bare W(110) surface, surface W atom (bonded to 10 W, and to Br of the adsorbate; level with the adsorbate-free surface's top heavy atom; one of 2 alike) beside reacted HBr (split into Br (on W) and H (on W)), areal coverage of 0.88 per square nanometer by r2SCAN ΔSCF on r2SCAN+rVV10 geometries (remark: its lab check passed, but had no case like this; other products may be lower) -> core-level W 4f7/2 binding energy (from the Fermi level, calibrated to one measured line) 31.21 eV, core-level W 4f7/2 binding-energy shift (relative to the substrate's own line) -0.18 eV, initial-state part of the W 4f7/2 shift (relative to the substrate's own line) 0.02 eV, final-state (screening) part of the W 4f7/2 shift (relative to the substrate's own line) -0.20 eV